When an O atom (bonded to 1 Ga and 2 Zn; to 1 In, 1 Ga and 2 Zn without the defect; 3.56 Å from the defect) at interstitial H (charge -1; as a hydroxyl; nearest metals In at 2.5 Å, In at 2.5 Å, In at 2.7 Å, Zn at 2.8 Å and Zn at 2.8 Å) in a-InGaZnO4 cooled at a rate of 3 × 10¹² K/s is calculated with LAK on r2SCAN geometries (remark: such values missed their lab check; a learned potential made the glass; it may ionize in a larger cell; metals trap two of the electrons, and in HSE06 such forms are almost never as stable as charge +1; includes a lasting rearrangement of the glass), the quadrupole coupling C_Q of ¹⁷O is -5.73 MHz.